Simulation summary

## Tl2Ge2O7 in Fd-3m
r2SCAN meta-GGA results
E(VB) − E(VB−1): 0.00 eV

## ZnPdF6 in R-3
r2SCAN meta-GGA results
E(VB) − E(VB−1): 0.20 eV